Computed values

formula; case; method; remark; Zn 1s binding energy shift in the initial-state approximation, relative to the Zn mean in the pristine film [eV]; change in the atom's initial-state Zn 1s binding energy on introducing the defect [eV]
amorphous In-Zn oxide (In:Zn = 1:5); "Zn atom (bonded to 4 O; 3.59 Å from the defect) (the lower in shift of 2 such) at an O vacancy (charge +2; the missing O was bonded to 1 In and 3 Zn; nearest metals Zn at 2.4 Å, Zn at 2.5 Å, Zn at 2.7 Å, Zn at 3.1 Å and In at 3.1 Å)"; r²SCAN; "not checked against measurements; a learned potential made the glass; includes a lasting rearrangement of the glass; without the cell's charged background, about 0.2 eV higher per unit of positive charge; with the core hole its sign may differ"; 0.28; 0.17
amorphous Ga-Zn oxide (Ga:Zn = 5:1); "Zn atom (bonded to 4 O; 3.96 Å from the defect) at an O vacancy holding two H (charge +2; as one H on metal and a hydroxyl; the missing O was bonded to 3 Ga; nearest metals Ga at 1.6 Å, Ga at 2.6 Å, Ga at 3.0 Å, Ga at 3.3 Å and Ga at 3.3 Å)"; r²SCAN; "not checked against measurements; a learned potential made the glass; without the cell's charged background, about 0.2 eV higher per unit of positive charge; with the core hole its sign may differ"; 0.40; -0.08
non-crystalline Ga-Zn oxide of metal composition Ga:Zn = 1:1; "Zn atom (bonded to 4 O; 2.38 Å from the defect) at interstitial H (charge -1; as a hydroxyl; nearest metals Zn at 2.2 Å, Zn at 2.3 Å, Zn at 2.4 Å, Zn at 2.5 Å and Zn at 2.8 Å)"; r²SCAN; "not checked against measurements; a learned potential made the glass; metals trap two of the electrons; includes a lasting rearrangement of the glass; without the cell's charged background, about 0.2 eV higher per unit of positive charge; with the core hole its sign may differ"; -0.29; 0.06
non-crystalline Ga-Zn oxide of metal composition Ga:Zn = 1:5; "Zn atom (bonded to 4 O; 2.40 Å from the defect) at interstitial H (charge +1; as a hydroxyl; nearest metals Zn at 2.4 Å, Ga at 2.5 Å, Zn at 2.6 Å, Ga at 2.6 Å and Zn at 2.8 Å)"; r²SCAN; "not checked against measurements; a learned potential made the glass; without the cell's charged background, about 0.2 eV higher per unit of positive charge; with the core hole its sign may differ"; 0.22; 0.52
amorphous phase of In-Ga-Zn-O with 4:1:1 cation stoichiometry; "Zn atom (bonded to 4 O; 2.89 Å from the defect) at an O vacancy holding one H (charge -1; as H on metal; the missing O was bonded to 2 In, 1 Ga and 1 Zn; nearest metals In at 1.7 Å, Ga at 1.8 Å, Zn at 2.3 Å, In at 2.5 Å and Zn at 3.8 Å)"; r²SCAN; "not checked against measurements; a learned potential made the glass; metals trap two of the electrons, and in HSE06 such forms are almost never as stable as charge +1; without the cell's charged background, about 0.2 eV higher per unit of positive charge; with the core hole its sign may differ"; -0.22; 0.10
amorphous In-Zn oxide (In:Zn = 2:1); "Zn atom (bonded to 4 O; to 5 O without the defect; 3.48 Å from the defect) at an O vacancy holding two H (charge 0; as two H on metals; the missing O was bonded to 4 In; nearest metals In at 2.1 Å, In at 2.3 Å, In at 2.4 Å, In at 2.8 Å and Zn at 3.7 Å)"; r²SCAN; "not checked against measurements; a learned potential made the glass; with the core hole its sign may differ"; 0.14; 0.13
amorphous phase of In-Ga-Zn-O with 3:2:1 cation stoichiometry; "Zn atom (bonded to 4 O; 2.71 Å from the defect) at interstitial H (charge +1; as a hydroxyl; nearest metals Zn at 2.4 Å, In at 2.5 Å, Zn at 2.5 Å, Ga at 2.6 Å and Zn at 2.7 Å)"; r²SCAN; "not checked against measurements; a learned potential made the glass; without the cell's charged background, about 0.2 eV higher per unit of positive charge; with the core hole its sign may differ"; 0.57; 0.28
non-crystalline Ga-Zn oxide of metal composition Ga:Zn = 1:2; "Zn atom (bonded to 4 O; 2.66 Å from the defect) at interstitial H (charge +1; as a hydroxyl; nearest metals Zn at 2.4 Å, Ga at 2.4 Å, Zn at 2.5 Å, Zn at 2.7 Å and Ga at 2.9 Å)"; r²SCAN; "not checked against measurements; a learned potential made the glass; without the cell's charged background, about 0.2 eV higher per unit of positive charge; with the core hole its sign may differ"; 0.32; -0.15
amorphous phase of In-Ga-Zn-O with 1:1:4 cation stoichiometry; "Zn atom (with a share of the trapped electrons; neighbours O at 2.03, 2.14, 2.21 and 2.49 Å; nearest metal Zn at 2.58 Å; 1.62 Å from the defect) at an O vacancy (charge 0; the missing O was bonded to 3 Zn; nearest metals Zn at 1.6 Å, Zn at 1.7 Å, Zn at 2.1 Å, Zn at 3.0 Å and Zn at 3.0 Å)"; r²SCAN; "not checked against measurements; a learned potential made the glass; with the core hole its sign may differ"; 0.53; 0.85
non-crystalline In-Zn oxide of metal composition In:Zn = 1:1; "Zn atom (neighbours O at 1.91, 1.96 and 2.07 Å; H at 1.60 Å; nearest metal Zn at 2.82 Å; 1.6 Å from the defect) at an O vacancy with one H 2.3 Å away (charge -1; as H on metal; the missing O was bonded to 1 In and 3 Zn; the metals nearest to the vacant site are In at 1.5 Å, Zn at 1.7 Å, Zn at 1.9 Å, Zn at 2.4 Å and Zn at 3.4 Å)"; r²SCAN; "not checked against measurements; a learned potential made the glass; it may ionize in a larger cell; metals trap two of the electrons, and in HSE06 such forms are almost never as stable as charge +1; without the cell's charged background, about 0.2 eV higher per unit of positive charge; with the core hole its sign may differ"; 0.41; 0.35
amorphous In-Ga-Zn oxide (In:Ga:Zn = 5:1:6); "Zn atom (bonded to 4 O; 3.45 Å from the defect) at an O vacancy holding one H (charge +1; as H on metal; the missing O was bonded to 3 In; nearest metals In at 2.1 Å, In at 2.3 Å, In at 2.5 Å, Zn at 3.4 Å and In at 3.5 Å)"; r²SCAN; "not checked against measurements; a learned potential made the glass; without the cell's charged background, about 0.2 eV higher per unit of positive charge; with the core hole its sign may differ"; -0.10; 0.08
amorphous phase of In-Ga-Zn-O with 2:1:3 cation stoichiometry; "Zn atom (bonded to 4 O; 3.77 Å from the defect) at interstitial H (charge -1; as H on metal; nearest metals Zn at 1.7 Å, Zn at 1.8 Å, Zn at 1.9 Å, Ga at 3.5 Å and In at 3.5 Å)"; r²SCAN; "not checked against measurements; a learned potential made the glass; usually not the lowest form at this charge; includes a lasting rearrangement of the glass; without the cell's charged background, about 0.2 eV higher per unit of positive charge; with the core hole its sign may differ"; 0.37; 0.06
amorphous InGaZnO4; "Zn atom (bonded to 4 O; 3.50 Å from the defect) at interstitial H (charge -1; as H on metal; nearest metals Ga at 1.7 Å, Zn at 1.7 Å, Zn at 2.7 Å, Ga at 3.3 Å and Ga at 3.3 Å)"; r²SCAN; "not checked against measurements; a learned potential made the glass; usually not the lowest form at this charge; includes a lasting rearrangement of the glass; without the cell's charged background, about 0.2 eV higher per unit of positive charge; with the core hole its sign may differ"; 0.18; -0.33
amorphous phase of In-Ga-Zn-O with 1:3:2 cation stoichiometry; "Zn atom (bonded to 5 O and 1 H; to 5 O without the defect; 2.07 Å from the defect) at an O vacancy holding two H (charge +2; as one H on metal and a hydroxyl; the missing O was bonded to 2 Ga and 2 Zn; nearest metals Zn at 1.5 Å, Ga at 1.9 Å, Zn at 2.2 Å, Ga at 2.3 Å and Ga at 3.3 Å)"; r²SCAN; "not checked against measurements; a learned potential made the glass; without the cell's charged background, about 0.2 eV higher per unit of positive charge; with the core hole its sign may differ"; -0.10; -0.40
non-crystalline In-Zn oxide of metal composition In:Zn = 1:2; "Zn atom (neighbours O at 1.92, 1.94, 1.98 and 2.05 Å; nearest metal Zn at 2.96 Å; 3.49 Å from the defect) at interstitial H (charge +1; as a hydroxyl; nearest metals Zn at 2.5 Å, In at 2.6 Å, Zn at 2.6 Å, Zn at 2.6 Å and In at 3.0 Å)"; r²SCAN; "not checked against measurements; a learned potential made the glass; includes a lasting rearrangement of the glass; without the cell's charged background, about 0.2 eV higher per unit of positive charge; with the core hole its sign may differ"; -0.19; -0.26
amorphous In-Ga-Zn oxide (In:Ga:Zn = 1:1:2); "Zn atom (bonded to 4 O; to 5 O without the defect; 2.56 Å from the defect) at an O vacancy holding two H (charge 0; as two H on metals; the missing O was bonded to 2 In and 2 Zn; nearest metals Zn at 1.8 Å, In at 2.2 Å, In at 2.4 Å, Zn at 2.6 Å and Ga at 3.3 Å)"; r²SCAN; "not checked against measurements; a learned potential made the glass; with the core hole its sign may differ"; 0.66; 0.25
amorphous In-Ga-Zn oxide (In:Ga:Zn = 1:4:1); "Zn atom (bonded to 5 O; 2.64 Å from the defect) at interstitial H (charge +1; as a hydroxyl; nearest metals Ga at 2.3 Å, Ga at 2.4 Å, Zn at 2.5 Å, Zn at 2.6 Å and Ga at 3.1 Å)"; r²SCAN; "not checked against measurements; a learned potential made the glass; without the cell's charged background, about 0.2 eV higher per unit of positive charge; with the core hole its sign may differ"; 0.44; 0.45